First-principles data

We ran r²SCAN+rVV10 on a shorted FeCAP made of (001)-oriented Pca21 Hf₀.₅Zr₀.₅O₂ and W(110) electrodes (8 cation planes thick, ordered alloy, bcc W strained to fit the film, abrupt single-domain model, polarization counted from cubic fluorite, with 1/6 O removed for each outermost cation at its top interface, polarized away from the top interface, at the interface that the polarization points away from) (remark: not checked against measurements) and found that its area-normalised count of contacts from film zirconium to electrode tungsten is 13.9 per nm², its shortest Zr(film)–W(electrode) distance is 2.95 Å and its avg. contact length, film Zr to electrode W is 3.39 Å.